First-principles data

Formula, Space group, Theory, Calculated E_gap [eV]
rhombohedral KZn(BH₄)₃, R3, HSE06, 7.45
trigonal HfSeS, P3m1, GW (G0W0 from r2SCAN), 1.80
La3AuSiSe7, P63, HSE06, 2.21
BaLa4Mn5O15, C2/m, r2SCAN+U, 0.00
cubic Ba₂LuSbO₆, Fm3̄m, HSE06, 5.41
monoclinic C₁₄H₁₀Au₂CuN₆, P2₁/c, r2SCAN+rVV10, 2.00
monoclinic Ca₃Ni₄Ga₇, C2/m, r2SCAN, 0.00
tetragonal SrEuCl₄, P4/mmm, HSE06, 3.74